We ran DD-PBE0 on HSE06 geometries on the (Ti<sub>Hf</sub> + F<sub>O</sub>) complex in orthorhombic HfO<sub>2</sub> (space group Pca2<sub>1</sub>, No. 29) (charge -1, spin 1, on the O site with 3 Hf at a mean 2.10 Å, about C1 symmetry, nucleus: Ti with 6 O at 2.16 to 2.39 Å and 1 F at 2.20 Å, part of the defect and with the most spin) (remark: the electron may be partly the host's own) and found that its spin density integrated over the atom's Voronoi cell is 1.659 electrons.